{"compound": "bare Cu(111) versus amorphous SiO2 with 4.1 OH per nm²", "system": "initial uptake of trimethylaluminium after the inhibitor acetic acid (100 Pa; a layer with a one-molecule gap in each cell wherever it stays), precursor at 10 Pa", "method": "transition-state theory on r2SCAN+rVV10 (no better than guessing on published processes)", "remark": "this method missed its lab check on sticking probabilities; first steps on ideal surfaces, not a film's selectivity; one patch of a glass that a learned potential made; the slab has a lower form; this approach missed its lab check on selectivity; uptake on Cu(111) is rough; uptake on SiO2 may be too low", "log10 of the uptake rate on Cu(111) over that on SiO2 (150 °C)": 0.3, "log10 of the uptake rate on Cu(111) over that on SiO2 (250 °C)": 0.6}